Calculated properties

Within HSE06, YNi$_{4}$GaAl$_{2}$(11-20) (R-3m) (thickness t = 10.0 Å) is found to have a density of states N(E) averaged over approximately E$_{F}$ ± 0.2 eV of 0.408 states/eV per atom.

Within SCAN+rVV10, a film, in (110) orientation, of ZrTiCoPd (~8 Å thick, indexed on the ordered crystal's axes, outermost Co replaced by Ir) is found to have a density of states N(E) averaged over approximately E$_{F}$ ± 0.2 eV of 0.749 states/eV per atom.

Within PBEsol, LaCu$_{2}$P$_{2}$(11-20) (P-3m1) (thickness t = 7.9 Å) is found to have a density of states N(E) averaged over approximately E$_{F}$ ± 0.2 eV of 0.527 states/eV per atom.

Within HSE06, a film, in (10-10) orientation, of ScCoGe (~11 Å thick, indexed on the ordered crystal's axes, outermost Sc replaced by Y) is found to have a density of states N(E) averaged over approximately E$_{F}$ ± 0.2 eV of 0.503 states/eV per atom.

Hf$_{5}$C$_{4}$N (Immm) was studied in PBEsol, where its density of states N(E) averaged over approximately E$_{F}$ ± 0.2 eV equals 0.152 states/eV per atom, its Hill-averaged shear modulus G$_{H}$ equals 203.2 GPa, its Young's modulus E in the Hill approximation equals 482.1 GPa, its Poisson's ratio from the Hill-averaged bulk and shear moduli equals 0.186, its longitudinal wave speed c$_{L}$ in a polycrystal equals 6.337 km s⁻¹ and its transverse wave speed c$_{T}$ in a polycrystalline solid equals 3.936 km s⁻¹.

Within r2SCAN, Ta2CSeTe (P3m1) is found to have a density of states N(E) averaged over approximately E$_{F}$ ± 0.2 eV of 0.195 states/eV per atom.

ZrAu$_{3}$(100) (Pmmn) (thickness t = 9.6 Å) was studied in r2SCAN, where its density of states N(E) averaged over approximately E$_{F}$ ± 0.2 eV equals 0.623 states/eV per atom.

Within PBEsol, TiNi$_{6}$Ge$_{6}$(10-11) (P6/mmm) (thickness t = 3.8 Å) is found to have a density of states N(E) averaged over approximately E$_{F}$ ± 0.2 eV of 0.975 states/eV per atom and a largest on-site spin moment of 0.000 μ_B.

Within SOGGA, YScGa (P4/nmm) is found to have a density of states N(E) averaged over approximately E$_{F}$ ± 0.2 eV of 1.534 states/eV per atom.

Within PBEsol, TiVSn (I4/mmm) is found to have a density of states N(E) averaged over approximately E$_{F}$ ± 0.2 eV of 0.662 states/eV per atom, a Hill-averaged shear modulus G$_{H}$ of 34.67 GPa, a Young's modulus E in the Hill approximation of 95.61 GPa, an elastic stiffness coefficient c$_{11}$ of 145.6 GPa, an elastic stiffness coefficient c$_{12}$ of 134.9 GPa and an elastic stiffness coefficient c$_{13}$ of 99.20 GPa.

ordered Mg$_{0.5}$Zn$_{0.5}$Hf$_{0.5}$Zr$_{0.5}$(110) (P4mm) (thickness t = 8.7 Å) was studied in BLYP, where its density of states N(E) averaged over approximately E$_{F}$ ± 0.2 eV equals 0.916 states/eV per atom.

tetragonal molybdenum digermanide(100) (thickness t = 9.9 Å) was studied in r2SCAN, where its density of states N(E) averaged over approximately E$_{F}$ ± 0.2 eV equals 0.566 states/eV per atom.

Within PBEsol, a film, in (11-20) orientation, of Ir$_{2}$CoAl (thickness ~8 Å, Cu replacing the outermost Al atoms) is found to have a density of states N(E) averaged over approximately E$_{F}$ ± 0.2 eV of 1.152 states/eV per atom, a spin polarisation in the vicinity of the Fermi level of -20.96 % and a largest on-site spin moment of 1.555 μ_B.

W$_{2}$Al(11-20) (P-3m1) (thickness t = 6.6 Å) was studied in r²SCAN+SOC, where its density of states N(E) averaged over approximately E$_{F}$ ± 0.2 eV equals 0.517 states/eV per atom.

Hf$_{2}$AlB$_{6}$(10-10) (P6/mmm) (thickness t = 4.6 Å) was studied in PBEsol, where its density of states N(E) averaged over approximately E$_{F}$ ± 0.2 eV equals 0.436 states/eV per atom.

Within r2SCAN, Ba$_{2}$Au(100) (I4/mcm) (thickness t = 15.7 Å) is found to have a density of states N(E) averaged over approximately E$_{F}$ ± 0.2 eV of 0.947 states/eV per atom.

A (100) film of CaPd2InGa (about 9 Å thick (on the ordered crystal's own axes), with Sn for the outermost Ga) was studied in HSE12, where its density of states N(E) averaged over approximately E$_{F}$ ± 0.2 eV equals 0.425 states/eV per atom.

Within r2SCAN, Rh4Ni (I4/m) is found to have a density of states N(E) averaged over approximately E$_{F}$ ± 0.2 eV of 1.454 states/eV per atom.

The (10-10) surface of Ti2CuAl3 (P63/mmc) (4.4 Å film) was studied in PBEsol, where its density of states N(E) averaged over approximately E$_{F}$ ± 0.2 eV equals 1.036 states/eV per atom, its spin polarisation in the vicinity of the Fermi level equals -15.63 % and its largest on-site spin moment equals 0.550 μ_B.

La$_{4}$Ag$_{3}$Cu(110) (P4/mmm) (thickness t = 10.5 Å) was studied in r2SCAN (remark: doubtful), where its density of states N(E) averaged over approximately E$_{F}$ ± 0.2 eV equals 0.905 states/eV per atom.

LaRhSi(001) (P2$_{1}$3) (thickness t = 12.7 Å) was studied in r2SCAN, where its density of states N(E) averaged over approximately E$_{F}$ ± 0.2 eV equals 0.559 states/eV per atom.

Within PBEsol, Ti$_{5}$In$_{4}$(110) (I4/mmm) (thickness t = 7.1 Å) is found to have a density of states N(E) averaged over approximately E$_{F}$ ± 0.2 eV of 1.341 states/eV per atom.

NbIr$_{8}$(100) (I4/mmm) (thickness t = 8.2 Å) was studied in TM, where its density of states N(E) averaged over approximately E$_{F}$ ± 0.2 eV equals 1.159 states/eV per atom.

Within HSE06, a film, in (110) orientation, of Ir$_{4}$Rh$_{4}$Ni (~11 Å thick, indexed on the ordered crystal's axes, outermost Ir replaced by Pd) is found to have a density of states N(E) averaged over approximately E$_{F}$ ± 0.2 eV of 0.922 states/eV per atom.